According to r²SCAN, Ag_Au in AuAl in Pnma, No. 62 (12.5% Ag) (remark: doubtful: the cells may differ in a second way, such as a distortion that only some of them made, so their differences needn't come from the stated change) has a DOS within ~0.4 eV of EF of 0.215 states/eV per atom. At the r²SCAN level, F_i^{0} in BaCuAs in P6_3/mmc, No. 194 (24-atom cell) shows a DOS within ~0.4 eV of EF of 0.186 states/eV per atom. At the r²SCAN level, Co3Pd2 in P6_3/mmc, No. 194 shows a DOS within ~0.4 eV of EF of 0.754 states/eV per atom, a spin polarization around the Fermi energy of -63.14 % and a largest local spin magnetic moment μ_spin of 2.112 Bohr magnetons. According to PBEsol, Va_S^{0} (next to 4 Cd and 2 Sn) in Cd7SnS2Se6 in P1, No. 1 (32-atom cell) has a DOS within ~0.4 eV of EF of 0.143 states/eV per atom. At the rVV10 level, Va_Hf^{0} (site 2 of 4) in Hf4SSe6Te in P3m1, No. 156 (36-atom cell) shows a DOS within ~0.4 eV of EF of 0.274 states/eV per atom. According to r²SCAN, Fe2Co3Ni4 in C2/m has a DOS within ~0.4 eV of EF of 0.751 states/eV per atom, a spin polarization around the Fermi energy of -63.22 % and a largest local spin magnetic moment μ_spin of 3.037 Bohr magnetons. At the HISS level, O_i^{0} in Ta4Rh3 in P6/mmm, No. 191 (28-atom cell) (remark: doubtful: the average over energy may be far from the value at the Fermi level itself, and can even change the other way) shows a DOS within ~0.4 eV of EF of 0.465 states/eV per atom. At the rev-vdW-DF2 level, Hf7TiC8 in P4/mmm shows a DOS within ~0.4 eV of EF of 0.141 states/eV per atom. At the r²SCAN level, Va_S^{0} (site 1 of 2) in Zr6B2CS3 in P-1, No. 2 (36-atom cell) shows a DOS within ~0.4 eV of EF of 0.312 states/eV per atom. According to HSEsol, Ba_i^{0} in Ba2CaAu3Sn4 in P-4m2, No. 115 (30-atom cell) has a DOS within ~0.4 eV of EF of 0.339 states/eV per atom. At the r²SCAN+rVV10+SOC level, ScTiPd2 in P4/mmm, No. 123 shows a DOS within ~0.4 eV of EF of 1.036 states/eV per atom. At the r²SCAN-L level, Ti3Se5 in P-1 shows a DOS within ~0.4 eV of EF of 0.651 states/eV per atom. According to SOGGA, Ag2InSnTe4 in I-42m has a DOS within ~0.4 eV of EF of 0.275 states/eV per atom. At the r²SCAN level, As substituting for Ge in VWGeSi3 in P4mm (1 in 4) shows a DOS within ~0.4 eV of EF of 0.285 states/eV per atom. According to r²SCAN+rVV10, Hg_Al (8-fold site) in MnIr2Al3 in P4/mmm, No. 123 (1 in 12) has a DOS within ~0.4 eV of EF of 0.358 states/eV per atom, a spin polarization around the Fermi energy of -22.88 %, a cell spin magnetic moment of 11.52 Bohr magnetons and a largest local spin magnetic moment μ_spin of 3.113 Bohr magnetons. At the r²SCAN level, Mn substituting for Co in CoNi3Cu4 in P-4m2 (1 in 4) shows a DOS within ~0.4 eV of EF of 0.762 states/eV per atom, a spin polarization around the Fermi energy of -53.78 %, a cell spin magnetic moment of 15.18 Bohr magnetons and a largest local spin magnetic moment μ_spin of 3.808 Bohr magnetons. At the HSE03 level, Mg_Al (next to 4 N) in Al3N2As in P6_3mc, No. 186 (1 in 24) shows a DOS within ~0.4 eV of EF of 0.066 states/eV per atom. At the r²SCAN+SOC level, Te_Sb (site 2 of 2) in Y5ScSb6 in C2/m, No. 12 (1 in 18) shows a DOS within ~0.4 eV of EF of 0.163 states/eV per atom. According to r²SCAN, Va_Te^{0} (next to 3 Mo) in SnMoTe4 in P-6m2, No. 187 (24-atom cell) has a DOS within ~0.4 eV of EF of 0.524 states/eV per atom. At the HSE06 level, WCoNi in C2, No. 5 shows a DOS within ~0.4 eV of EF of 0.513 states/eV per atom. According to LDA, Fe3NiB2 in Fmm2, No. 42 has a DOS within ~0.4 eV of EF of 0.839 states/eV per atom, a spin polarization around the Fermi energy of -23.76 % and a largest local spin magnetic moment μ_spin of 1.941 Bohr magnetons. According to r²SCAN, güggenite (MgCu2O3) has a DOS within ~0.4 eV of EF of 0.345 states/eV per atom. According to PBEsol, Ga_Ge (4-fold site) in La2AgCu4Ge3 in P-4m2, No. 115 (1 in 12) has a DOS within ~0.4 eV of EF of 0.439 states/eV per atom. According to PBEsol, AuAg2 in P-62m, No. 189 has a DOS within ~0.4 eV of EF of 0.273 states/eV per atom. According to PBEsol, H_O (6-fold site) in T′-La2CuO4 (1 in 20) has a DOS within ~0.4 eV of EF of 0.117 states/eV per atom. At the HISS level, Ta_Ti (next to 12 Ti) in Ti4Zn in I4/mmm, No. 139 (1 in 20) (remark: doubtful: it relaxed to a cell whose proportions differ from the given one's by over 8%) shows a DOS within ~0.4 eV of EF of 0.640 states/eV per atom. According to LDA, orthorhombic LaTiO3 in Pnma, No. 62 has a DOS within ~0.4 eV of EF of 0.432 states/eV per atom. At the r²SCAN+rVV10 level, Co substituting for Si (site 1 of 3) in Ta5Si3 in Fmmm (1 in 12) shows a DOS within ~0.4 eV of EF of 0.388 states/eV per atom. According to r²SCAN, NbAl3 in Pm-3m, No. 221 has a DOS within ~0.4 eV of EF of 0.471 states/eV per atom. According to PBEsol, Si_Sb in MgAuSb in I-4m2, No. 119 (under -2% of biaxial strain in the (001) plane, 1 in 8) has a DOS within ~0.4 eV of EF of 0.135 states/eV per atom. According to HSE06, Zr3Pd5 in P4/mmm, No. 123 has a DOS within ~0.4 eV of EF of 0.426 states/eV per atom. At the HSE06 level, CaLa5S8 in I-4, No. 82 shows a DOS within ~0.4 eV of EF of 0.407 states/eV per atom.